Computed values

an optimally tuned hybrid (PBE-based) predicts that RbCa2InBr6 (Amm2) has a tuned SR EXX fraction of 47.0 % and a spread of the WF selected for tuning of 1.86 Å².